Calculated properties

Calculations on a surface Mo atom (bonded to 10 Mo, and to Cl of the adsorbate; level with the adsorbate-free surface's top heavy atom; one of 6 alike) beside reacted Cl2 (split into 2 × Cl (on Mo)) on adsorbate-free Mo (110) facet (coverage 0.89 per nm²) with RPBE ΔSCF on r2SCAN+rVV10 geometries (remark: other products may be lower) yield a core-level Mo 3d5/2 binding energy (from the Fermi level, calibrated to one measured line) of 227.73 eV and a core-level Mo 3d5/2 binding-energy shift (relative to the substrate's own line) of -0.17 eV.